Calculated properties

Formula, Theory, Minimum atom–atom distance between film and substrate [Å], Interface dipole (ID) [eV]
Bi₂OS₂ (001) (P4/nmm) covered by TiH₂ (101) (I4/mmm), r²SCAN+rVV10, 2.33, -0.393
BeSe (110) (F-43m) covered by YP (100) (Fm-3m), r²SCAN+rVV10, 2.28, -0.404
ErAuSn (100) (F-43m) covered by HfC (100) (Fm-3m), r²SCAN+rVV10, 2.10, 0.267
TiO₂ (100) (P4₂/mnm) covered by ZrSi₂ (001) (Cmcm), r²SCAN+rVV10, 1.73, -1.09